Mn$_3$Pt$_{12}$Zn (space group P4/mmm, No. 123) by r2SCAN => sizes of spin moments (with spin-orbit coupling, Mn) 4.04 μB, net spin moment (with spin-orbit coupling) 13.20 μB per formula unit